* substrate-free HfO2 film with a thickness of 6 cation layers, cut parallel to the (010) plane of the polar Pca21 crystal, polar c axis, coverage of 3 H2O per 26 Å² on each face: r2SCAN+rVV10 (remark: not checked against measurements; some molecules are loosely bound and turn easily; sensitive to the arrangement of H) mean Bader charge of H2O bound to no cations (at the face with the higher vacuum level) 0.00 e